{"compound": "(100)-oriented InAlAsSb surface", "space_group": "Pmmn, No. 59", "system": "slab thickness = 22.5 Å", "method": "LDA", "remark": "doubtful", "density of states within about 0.2 eV of the Fermi level [states/eV per atom]": 0.372}
{"compound": "Pt3Ni7", "space_group": "Pmm2, No. 25", "method": "HISS", "density of states within about 0.2 eV of the Fermi level [states/eV per atom]": 0.315, "spin polarisation near the Fermi level [%]": -20.52, "largest spin moment on one atom [μB]": 1.363}